1. Ba$_4$SeTe$_3$ (Pmmm, No. 47): GW (G0W0@r2SCAN) computed largest spacing between adjacent energy levels near the Fermi level 2.656 eV, computed gap between the highest occupied and lowest unoccupied levels 2.656 eV
2. (110)-oriented TaNb$_2$Mo$_3$ surface (P4/mmm, No. 123), 6.8 Å film: HSE work function Φ 4.70 eV
3. (100)-oriented Cu$_2$HfS$_3$ surface (P2$_1$/m, No. 11), 12.1 Å film: HSE12s+SOC ionisation energy 5.67 eV
4. Y3Ir2Pd (Cmmm), neutral Pd-on-Ir antisite, 24-atom cell, from the pure elements: optB88-vdW (remark: doubtful: it includes the strain energy of another functional's geometry) energy of formation -0.06 eV